Simulation summary

When Zr2P2S in I4/mmm is calculated with PET-MAD-S 1.6 (machine-learned potential) (remark: doubtful: the cell is unstable against strain in DFT), the elastic constant C11 is 45.69 GPa, the elastic constant C12 is 117.7 GPa, the elastic constant C13 is 55.26 GPa, the elastic constant C33 is 65.48 GPa and the elastic constant C44 is 10.48 GPa.